Computed values

| compound | theory | remark | result |
|---|---|---|---|
| amorphous Si51Al39Ti10 oxide | r2SCAN meta-GGA | a learned potential made the glass | calculated gap with tail states 2.871 eV |
| (SiO2)0.936(P2O5)0.064 glass | r2SCAN+rVV10 | a learned potential made the glass; this method failed its lab check; its conductivities tend to be low | Allen-Feldman thermal conductivity (600 K) 1.14 W/(m K) |
| (In2O3)0.79(Ga2O3)0.21 glass | r2SCAN+rVV10 | a learned potential made the glass | Cahill-Pohl minimum thermal conductivity at 300 K 0.90 W/(m K); Cahill-Pohl minimum thermal conductivity at high temperature 1.0 W/(m K); longitudinal speed of sound 4.93 km/s; transverse speed of sound 2.48 km/s |
| La18.18Hf18.18O63.64 glass (at.%) | r2SCAN+rVV10 | a learned potential made the glass | harmonic heat capacity (100 K) 0.140 J/(g K); harmonic heat capacity (150 K) 0.200 J/(g K); harmonic heat capacity (200 K) 0.244 J/(g K); harmonic heat capacity (250 K) 0.275 J/(g K); harmonic heat capacity (300 K) 0.296 J/(g K); harmonic heat capacity (400 K) 0.323 J/(g K) |
| (B2O3)0.438(P2O5)0.215(SiO2)0.347 glass | r2SCAN+rVV10 | a learned potential made the glass; this method failed its lab check; its conductivities tend to be low | Allen-Feldman thermal conductivity (600 K) 0.925 W/(m K) |
| Si66N34 glass (at.%, 2.445 g/cc) | r2SCAN+rVV10 | a learned potential made the glass | Young's modulus 150.761 GPa; mean coordination 3.630; mean bond length 2.036 Å; formation energy -0.446 eV/atom; pressure -3.729 GPa |
| As22Sb30Te17Se31 glass | r2SCAN meta-GGA | a learned potential made the glass | static dielectric constant 25.154 |
| (SiO2)0.476(MgO)0.466(Ta2O5)0.032(La2O3)0.026 glass | r2SCAN meta-GGA | a learned potential made the glass | formation energy -2.984 eV/atom |